non-crystalline In–Ga–Zn oxide with [In]:[Ga]:[Zn] = 1:1:2, Zn atom (bonded to 4 O at 1.87 to 2.17 Å), no defects, quench #1 | LAK on r2SCAN geometries (remark: such values missed their lab check; a learned potential made the glass; the sign means little, as η is near 1) | quadrupole coupling C_Q of ⁶⁷Zn: 29.2 MHz
non-crystalline In–Ga–Zn oxide with [In]:[Ga]:[Zn] = 2:1:2, Zn atom (bonded to 4 O; 2.38 Å from the defect) at interstitial H (charge +1; as a hydroxyl; nearest metals Zn at 2.4 Å, Zn at 2.5 Å, In at 2.8 Å, Ga at 3.0 Å and In at 3.1 Å) | LAK on r2SCAN geometries (remark: such values missed their lab check; a learned potential made the glass) | quadrupole coupling C_Q of ⁶⁷Zn: -20.1 MHz
amorphous In-Ga-Zn oxide (In:Ga:Zn = 1:3:6), Zn atom (bonded to 4 O at 1.97 to 2.17 Å), defect-free, quenched sample 2 | LAK on r2SCAN geometries (remark: such values missed their lab check; a learned potential made the glass) | quadrupole coupling C_Q of ⁶⁷Zn: -25.4 MHz
non-crystalline Ga-Zn oxide of metal composition Ga:Zn = 1:5, Zn atom (bonded to 5 O at 1.95 to 2.31 Å), no defects, quench #2 | r²SCAN (remark: such values missed their lab check; a learned potential made the glass; the sign means little, as η is near 1) | quadrupole coupling C_Q of ⁶⁷Zn: -13.7 MHz | field-gradient asymmetry η: 0.96
amorphous In-Ga-Zn oxide (In:Ga:Zn = 1:3:2), Zn atom (bonded to 5 O at 2.00 to 2.12 Å), defect-free, quenched sample 4 | HSE06 on r2SCAN geometries (remark: such values missed their lab check; a learned potential made the glass) | quadrupole coupling C_Q of ⁶⁷Zn: -15.6 MHz
melt-quenched amorphous InGaZnO4 (quench rate 270 K/ps), Zn atom (bonded to 3 O; to 4 O without the defect; 3.58 Å from the defect) at an O vacancy holding one H (charge -1; as H on metal; the missing O was bonded to 2 In and 1 Zn; nearest metals In at 1.9 Å, In at 2.0 Å, In at 2.6 Å, Ga at 3.2 Å and Ga at 3.3 Å) | LAK on r2SCAN geometries (remark: such values missed their lab check; a learned potential made the glass; metals trap two of the electrons, and in HSE06 such forms are almost never as stable as charge +1; includes a lasting rearrangement of the glass) | quadrupole coupling C_Q of ⁶⁷Zn: 50.6 MHz
non-crystalline In–Ga–Zn oxide with [In]:[Ga]:[Zn] = 1:1:4, Zn atom (bonded to 4 O at 1.86 to 2.10 Å), no defects, quench #1 | r2SCAN with semicore states (remark: such values missed their lab check; a learned potential made the glass; the sign means little, as η is near 1) | quadrupole coupling C_Q of ⁶⁷Zn: 21.6 MHz
amorphous In-Ga-Zn oxide (In:Ga:Zn = 4:2:3), Zn atom (bonded to 3 O at 1.80 to 1.97 Å), defect-free, quenched sample 1 | HSE06 on r2SCAN geometries (remark: such values missed their lab check; a learned potential made the glass) | quadrupole coupling C_Q of ⁶⁷Zn: 52.5 MHz
non-crystalline In–Ga–Zn oxide with [In]:[Ga]:[Zn] = 5:1:6, Zn atom (bonded to 5 O; 3.42 Å from the defect) at an O vacancy (charge 0; the missing O was bonded to 2 In and 2 Zn; nearest metals Zn at 2.1 Å, In at 2.3 Å, Zn at 2.3 Å, In at 2.5 Å and Zn at 2.9 Å) | LAK on r2SCAN geometries (remark: such values missed their lab check; a learned potential made the glass; it may ionize in a larger cell) | quadrupole coupling C_Q of ⁶⁷Zn: -18.4 MHz
amorphous In-Ga-Zn oxide (In:Ga:Zn = 5:1:3), Zn atom (bonded to 4 O; 3.57 Å from the defect) at interstitial H (charge -1; as H on metal; nearest metals In at 1.8 Å, In at 2.3 Å, In at 2.4 Å, Zn at 2.7 Å and In at 3.4 Å) | LAK on r2SCAN geometries (remark: such values missed their lab check; a learned potential made the glass; usually not the lowest form at this charge; includes a lasting rearrangement of the glass) | quadrupole coupling C_Q of ⁶⁷Zn: 20.2 MHz
non-crystalline In-Zn oxide of metal composition In:Zn = 1:2, Zn atom (bonded to 4 O at 1.88 to 2.05 Å), no defects, quench #2 | LAK on r2SCAN geometries (remark: such values missed their lab check; a learned potential made the glass) | quadrupole coupling C_Q of ⁶⁷Zn: -26.5 MHz
non-crystalline In-Zn oxide of metal composition In:Zn = 1:1, Zn atom (bonded to 4 O; 3.69 Å from the defect) at an O vacancy (charge 0; the missing O was bonded to 2 In and 1 Zn; nearest metals In at 1.7 Å, Zn at 1.7 Å, In at 1.8 Å, Zn at 3.4 Å and Zn at 3.5 Å) | HSE06 on r2SCAN geometries (remark: such values missed their lab check; a learned potential made the glass) | quadrupole coupling C_Q of ⁶⁷Zn: -21.1 MHz